RbHgF2 [Pm]; r2SCAN; m*h,b: 0.93 m_0; hole mass 8° off the a-axis: 3.7 m_0; mh at 8° to the (001) plane normal: 17 m_0
Sr2CrMoO6 [P21/c]; r2SCAN+U; out-of-plane hole effective mass (⊥ ab): 1.7 m_0; m*h,b: 5.3 m_0; hole mass along the a-axis: 7.6 m_0
CsTcHCl6 [Cm]; r2SCAN+rVV10; m*h,b: 2.2 m_0
CsPbScI6 [P312]; r2SCAN+rVV10; effective mass of holes in the a–b plane: 5.2 m_0; effective mass of holes in the c direction: 14 m_0
RbBaAs [Pnma]; r2SCAN+rVV10; m*h,b: 0.84 m_0; effective mass of holes in the c direction: 1.3 m_0; hole mass along the a-axis: 2.6 m_0
Na2Ga2O3 [C2/m]; r2SCAN; mh at 2° to the (001) plane normal: 0.62 m_0; hole mass 2° off the a-axis: 10 m_0; m*h,b: 30 m_0
Na2CuNbS4 [P-42m]; r2SCAN+rVV10; effective mass of holes in the a–b plane: 16 m_0; effective mass of holes in the c direction: 1.5 m_0
Cs3Ti2Br9 [Cmc2_1]; r2SCAN+U+rVV10; m*h,b: 5.5 m_0; hole mass along the a-axis: 15 m_0; effective mass of holes in the c direction: 29 m_0
C8H10N8O2 [P2_1/c]; r2SCAN+rVV10; hole mass along the a-axis: 2.3 m_0; m*h,b: 5.8 m_0; effective mass of holes in the c direction: 6.3 m_0
LaY3Mo4O14 [P-1]; r2SCAN+U; effective mass of holes at 8° to the ac-plane normal: 1.4 m_0; mh at 13° to the (001) plane normal: 2.2 m_0; hole mass 6° off the a-axis: 7.5 m_0
Ag2MgSnTe4 [I-4]; r2SCAN+rVV10; effective mass of holes in the a–b plane: 0.62 m_0; effective mass of holes in the c direction: 0.49 m_0
La6CrGe2S14 [P1]; r2SCAN; effective mass of holes at an angle of 24° to [10−1]: 32 m_0; hole mass 25° off the bc-plane normal: 35 m_0; hole effective mass at 2° from the b axis: 39 m_0